Calculated properties

Task: estimate the r2SCAN+rVV10 result for Al2AgSbTe2 (space group I-4m2) (temperature: 300).
Answer: κL along the highest-κ direction at room temperature (r2SCAN, BTE) 3.78 W/m·K, Tr(κL)/3 of the isotopically pure material at room temperature (BTE, r2SCAN functional) 2.99 W/m·K, τ_4ph⁻¹/τ_tot⁻¹ for heat-carrying modes (r2SCAN-BTE, T = 300 K) 27.3 %, phonon MFP at 50% of cumulative κL at room temperature from the Boltzmann transport equation with r2SCAN 25.5 nm, phononic thermal conductivity κph parallel to the crystallographic a axis at room temperature from the BTE at the r2SCAN level 3.78 W/m·K and κL along b at room temperature (r2SCAN, phonon BTE) 3.78 W/m·K

Q: What does r2SCAN+rVV10 give for MgNbRuIn (space group F-43m)?
A: The formation enthalpy is -0.2 eV per atom.

Q: What does Boltzmann equation in PET-MAD, on a structure that the potential relaxed and DFT didn't, with Ga's mass set to 52 give for Ga2SiO5 (space group P-1) (temperature: 600, mass of: Ga, mass: 52.0)?
A: The wave-like tunneling fraction of κL at 600 K from the Boltzmann transport equation with a machine learning potential and one element's atomic mass altered is 25.58 %, the Γ_4ph/Γ_total of heat-carrying modes (600 K, MLIP-based BTE, modified mass for one element) is 8.6 %, the Λ50 at 600 K (phonon BTE, MLIP, mass of one element changed) is 17.6 nm, the lattice thermal conductivity along the a axis at 600 K from the Boltzmann transport equation using a machine learning interatomic potential, with the mass of one element altered is 4.26 W/m·K, the κL along b at 600 K (BTE, MLIP, one element's mass modified) is 3.88 W/m·K and the κ_lat,c (600 K, BTE, ML potential, mass substitution on one element) is 3.98 W/m·K.

Task: estimate the Eliashberg theory (on r2SCAN's linear response, with PBEsol's spin-orbit correction) result for Hf3Si2 (space group P4/mbm) (spin-orbit: if heavy).
Answer: clean-limit coherence length (r2SCAN, with any SOC correction) 1190 nm and λ × mean-squared phonon energy from r2SCAN (SOC correction included, if any) 225 meV²

Q: What does r2SCAN give for ordered HfGe0.5Si0.5Te (space group Pccm)?
A: The atomic volume is 23 Å³/atom.

Task: estimate the r2SCAN+U with the gap of HSE06, with independent particles result for VO2(M1) (space group P21/c).
Answer: extinction coefficient k of the film at 193 nm 1.50 and Re(ñ) of the film at 193 nm 1.91

Q: What does r2SCAN give for the HfMgSb2O8(100) surface (space group Cmmm)?
A: The valence band maximum below the vacuum level is 7.7 eV.

Task: estimate the r2SCANh result for Pb4La4Ti7O24 (space group I4/mmm).
Answer: atomic volume 13 Å³/atom

Q: What does r2SCAN, with independent particles give for Y3HfInAlSi4 (space group Pm)?
A: The extinction coefficient k of the film at 365 nm is 3.13 and the Re(ñ) of the film at 365 nm is 2.77.

Task: estimate the r2SCAN+U result for FeF4 (iron fluoride) (space group Fdd2).
Answer: formation enthalpy -2.1 eV per atom

Task: estimate the anisotropic Eliashberg theory in r2SCAN result for Hf5O2N5 (space group C2/m).
Answer: anisotropic Eliashberg Tc (r2SCAN) 0.3 K

Q: What does r2SCAN give for CdIn2TiO6 (space group R3)?
A: The atomic volume is 12 Å³/atom.

Task: estimate the r2SCAN+rVV10 result for Nb2Pb2Te (niobium lead telluride) (space group P4/nmm).
Answer: computed band gap 0.0 eV

Task: estimate the r2SCAN result for SrLa3Mn4Sn4 intermetallic (space group P4mm).
Answer: formation enthalpy -0.6 eV per atom

Q: What does PBEsol give for Sc3NbAs4 (space group P63/mmc)?
A: The shear modulus G is 64 GPa and the Young's modulus of elasticity is 160 GPa.

Task: estimate the r2SCAN+rVV10 result for NaMgBr3 (space group R-3).
Answer: crystal density 3.56 g cm⁻³, ΔE vs. competing phases 23 meV per atom and cohesive energy of the solid 3.20 eV per atom